DFT results

With PBEsol, we obtain for Ge1 Pt12 Si3 (P-42m) (remark: doubtful: the cell and its end members may not have kept one structure) an energy of mixing from Pt3Ge and Pt3Si in the I4/mcm structure of 2.595 meV/atom. With PBEsol, we obtain for Ge1 Pt6 Si1 (I-42m) an energy of mixing from Pt3Ge and Pt3Si in the I4/mcm structure of 2.468 meV/atom.